Calculated properties

bare Mo(110) versus amorphous TiO2 with 4.1 OH per nm², initial uptake of MoO2Br2 with no inhibitor, precursor at 10 Pa
functional: transition-state theory on rev-vdW-DF2//r2SCAN+rVV10 (no better than guessing on published processes)
remark: this method missed its lab check on sticking probabilities; first steps on ideal surfaces, not a film's selectivity; one patch of a glass that a learned potential made; this approach missed its lab check on selectivity; uptake on Mo(110) may be too high; uptake on TiO2 may be too high
log10 of the ratio of the uptake rate on Mo(110) to that on TiO2 at 250 °C: 0.2
log10 of the ratio of the uptake rate on Mo(110) to that on TiO2 at 400 °C: 0.9
log10 of the ratio of the uptake rate on Mo(110) to that on TiO2 at 550 °C: 1.6